formula & space group & functional & result \\
\hline
monoclinic LiVO$_2$ & C2/m & r2SCAN+U shifted to the HSE06 gap & static refractive index n(0) 2.14; electronic dielectric constant 4.57; refractive index n (λ = 589 nm) 2.27; long-wavelength birefringence 0.433; Δn at 589 nm 0.650; photon energy hν at the 1 per micron onset of direct absorption 3.01 eV \\
monoclinic Ca$_3$Ti$_5$O$_{12}$ & C2/c & r2SCAN+U shifted to the HSE06 gap & static refractive index n(0) 2.04; electronic dielectric constant 4.17; refractive index n (λ = 589 nm) 2.15; long-wavelength birefringence 0.029; Δn at 589 nm 0.042; photon energy hν at the 1 per micron onset of direct absorption 2.41 eV \\
monoclinic K$_3$Y$_2$NpTe$_6$ & C2/m & r2SCAN+rVV10 shifted to the HSE06 gap & static refractive index n(0) 2.42; electronic dielectric constant 5.85; refractive index n (λ = 589 nm) 2.69; long-wavelength birefringence 0.205; Δn at 589 nm 0.425; photon energy hν at the 1 per micron onset of direct absorption 2.28 eV \\
PbPaUS6 & P-31c & r2SCAN+rVV10 shifted to the HSE06 gap & static refractive index n(0) 2.78; electronic dielectric constant 7.72; refractive index n (λ = 589 nm) 3.32; long-wavelength birefringence 0.186; Δn at 589 nm 0.025; photon energy hν at the 1 per micron onset of direct absorption 1.57 eV \\
tetragonal Ba$_5$Yb$_8$Zn$_4$O$_{21}$ & I4/m & r2SCAN shifted to the HSE06 gap & static refractive index n(0) 1.92; electronic dielectric constant 3.69; refractive index n (λ = 589 nm) 1.95; long-wavelength birefringence 0.009; Δn at 589 nm 0.013; constringence 41 \\
tetragonal Hf$_3$Pt$_4$Bi$_2$Sb$_2$ & I-42m & r2SCAN shifted to the HSE06 gap & static refractive index n(0) 4.08; electronic dielectric constant 16.7; refractive index n (λ = 589 nm) 4.99; long-wavelength birefringence 0.039; Δn at 589 nm 0.291; photon energy hν at the 1 per micron onset of direct absorption 1.35 eV \\
Rb3Sr2TaO6 & C2/m & r2SCAN shifted to the HSE06 gap & static refractive index n(0) 1.84; electronic dielectric constant 3.37; refractive index n (λ = 589 nm) 1.87; long-wavelength birefringence 0.026; Δn at 589 nm 0.026; constringence 35 \\
AgVO3·H2O & Pnma & r2SCAN+rVV10 shifted to the HSE06 gap & static refractive index n(0) 2.03; electronic dielectric constant 4.12; refractive index n (λ = 589 nm) 2.11; long-wavelength birefringence 0.147; Δn at 589 nm 0.184; constringence 15 \\
rhombohedral indium(II) telluride (InTe) & R-3m & r2SCAN+rVV10 shifted to the HSE06 gap & static refractive index n(0) 2.99; electronic dielectric constant 8.94; refractive index n (λ = 589 nm) 3.51; long-wavelength birefringence 0.169; Δn at 589 nm 0.203; photon energy hν at the 1 per micron onset of direct absorption 1.19 eV \\
monoclinic NaCaBe$_2$(BO$_3$)$_2$F & Cc & r2SCAN shifted to the HSE06 gap & static refractive index n(0) 1.58; electronic dielectric constant 2.50; refractive index n (λ = 589 nm) 1.59; long-wavelength birefringence 0.043; Δn at 589 nm 0.045; constringence 79 \\
monoclinic LiYI$_4$ & P2/m & r2SCAN+rVV10 shifted to the HSE06 gap & static refractive index n(0) 2.06; electronic dielectric constant 4.26; refractive index n (λ = 589 nm) 2.15; long-wavelength birefringence 0.069; Δn at 589 nm 0.088; constringence 17 \\
rhombohedral Li$_2$TlSbCl$_6$ & R-3 & r2SCAN shifted to the HSE06 gap + spin-orbit coupling & static refractive index n(0) 1.95; electronic dielectric constant 3.80; refractive index n (λ = 589 nm) 2.04; long-wavelength birefringence 0.022; Δn at 589 nm 0.031; constringence 13 \\
trigonal NaGaPaCl$_6$ & P-31c & r2SCAN+rVV10 shifted to the HSE06 gap & static refractive index n(0) 1.75; electronic dielectric constant 3.05; refractive index n (λ = 589 nm) 1.78; long-wavelength birefringence 0.012; Δn at 589 nm 0.011; constringence 35 \\
monoclinic SrCaPdO$_3$ & C2/m & r2SCAN shifted to the HSE06 gap & static refractive index n(0) 2.18; electronic dielectric constant 4.73; refractive index n (λ = 589 nm) 2.28; long-wavelength birefringence 0.225; Δn at 589 nm 0.293; photon energy hν at the 1 per micron onset of direct absorption 3.36 eV \\
monoclinic CHF$_2$KO$_4$S$_2$ & P2$_1$/c & r2SCAN+rVV10 shifted to the HSE06 gap & static refractive index n(0) 1.60; electronic dielectric constant 2.54; refractive index n (λ = 589 nm) 1.61; long-wavelength birefringence 0.125; Δn at 589 nm 0.138; constringence 55 \\
Zn3In2O6 & P1 & r2SCAN shifted to the HSE06 gap & static refractive index n(0) 1.97; electronic dielectric constant 3.88; refractive index n (λ = 589 nm) 2.07; long-wavelength birefringence 0.029; Δn at 589 nm 0.038; photon energy hν at the 1 per micron onset of direct absorption 2.47 eV \\